First-principles data

triclinic H3Se2 (P1, No. 1), at p = 1 GPa
functional: HSE06+D3
calculated lowest direct bandgap: 3.897 eV

hexagonal HgP2 (P63/mmc, No. 194), (0001) in-plane biaxial strain of +3%, no out-of-plane cell relaxation
functional: rev-vdW-DF2
remark: doubtful: two programs disagree under rev-vdW-DF2
strain-induced change in total energy: 15.36 meV atom⁻¹

orthorhombic CsRbSrH4 (Cmcm, No. 63)
functional: rVV10
calculated energy gap: 2.77 eV

Hf8Ru3Pd (P4/mmm)
functional: HSE03
calculated energy gap: 0.00 eV

orthorhombic CH4N2Se (Pmc21, No. 26)
functional: rVV10
calculated lowest direct bandgap: 2.639 eV

cubic TiN (F-43m, No. 216)
functional: DFT-LDA
remark: doubtful: it includes the strain energy of another functional's geometry
E − E(WC-type): 46.23 meV atom⁻¹

tetragonal CaPdAuGa2 (I-4m2, No. 119), at p = 2.5 GPa
functional: SCAN
calculated energy gap: 0.00 eV

trigonal ZrSn3Se8 (P-3m1, No. 164)
functional: rev-vdW-DF2
mean atomic volume: 26.1 Å3/atom